amorphous InGaZnO₄ cooled from the melt at 3 K/ps, nearest metal to an H on metal at an O vacancy holding one H (charge -1; with two electrons trapped on metals) | HSE06 ΔSCF on r²SCAN geometries (remark: not checked against measurements; a learned potential made the glass; without the cell's charged background, about 0.2 eV higher per unit of positive charge; most sites may ionize in a larger cell; some sites include a lasting rearrangement of the glass; most sites are probably less stable than at charge +1) | Ga 2p BE shift vs. the defect-free film's Ga mean (average of 6 Ga sites) -0.18 eV | ΔEB(Ga 2p) relative to the Ga average in the defect-free film (minimum of 6 Ga sites) -0.69 eV | Eb(Ga 2p, highest of 6 Ga sites) − Eb(Ga 2p, defect-free film mean) 0.18 eV